Computed values

Crystal  Symmetry  System  Theory  Remark  Result
lanthanum nickel carbide  Amm2  (010) surface plane, 4.6 Å film  r²SCAN  -  workfunction 3.25 eV
Cu2Sb-type manganese aluminum germanide  -  (100) surface plane, 3.9 Å film  vdW-DF2  -  DOS near E_F (about ±0.2 eV) 0.874 states/eV per atom; spin polarisation near the Fermi level -51.30 %; maximum spin magnetic moment on a single atom 3.471 μ_B
HfTa2Ge6  C222  (001) surface plane, 20.5 Å film  r²SCAN+rVV10  doubtful: it includes the strain energy of another functional's geometry  surface energy σ 2.27 J/m^2
TiGeO4  Cmmm  -  vdW-DF2  -  theoretical smallest valence-to-conduction band gap at the same k-point 1.097 eV